DFT results

* stannite Cu₂HgSnSe₄ [I4̄2m]: r²SCAN0 calculated band gap 1.02 eV [lab value: band gap = 0.17 eV (tetragonal)]